Within RPBE, P transport along the Σ11 (113)/[1-10] symmetric tilt grain boundary in face-centred cubic Ir (remark: the same calculation in r2SCAN missed its lab check) is found to have a migration energy of the P–vacancy pair on Ir sites along [1-10] of 1.67 eV, a migration energy of the P–vacancy pair on Ir sites along [33-2] of 2.01 eV, a migration energy of the P interstitial or interstitialcy along [1-10] of 2.13 eV and a migration energy of the P interstitial or interstitialcy along [33-2] of 2.76 eV.